DFT results

* Au3Ag2 [C2/m], -1.2% biaxial strain in the (001) plane: LDA DOS near E_F (about ±0.2 eV) 0.264 states/eV per atom